First-principles data

1. triclinic SnK₄O₄(1̄13) slab (P1̄), outermost layer O, subsurface K: r²SCAN calculated electronic band gap of the surface 0.30 eV
2. monoclinic FeHP₂O₇(001) slab (P2₁/c), outermost layer H, subsurface Fe: r2SCAN+U calculated electronic band gap of the surface 2.19 eV
3. VSb2O5 (Pnma), (010) surface, ending in O over Sb: r2SCAN+U calculated electronic band gap of the surface 2.38 eV
4. CuCr2O4 (I41/amd), (110) surface, ending in half a plane of Cu over 2 O: r²SCAN calculated electronic band gap of the surface 0.12 eV
5. monoclinic VAgOF₄(100) slab (P2₁/c), outermost layer F (out of VF), subsurface 2 F, V (out of VF) and AgO: r²SCAN calculated electronic band gap of the surface 1.64 eV
6. monoclinic SnYF₇(001) slab (P2₁), outermost layer F, subsurface 2 F: r²SCAN calculated electronic band gap of the surface 5.62 eV
7. orthorhombic HgCs₃Cl₅(011) slab (Pnma), outermost layer Cl, subsurface Cl and Hg: r2SCAN+rVV10 calculated electronic band gap of the surface 3.34 eV
8. cubic Au₃Y₃Sb₄(110) slab (I4̄3d), outermost layer a half layer of Sb, subsurface YAu: r²SCAN calculated electronic band gap of the surface 0.29 eV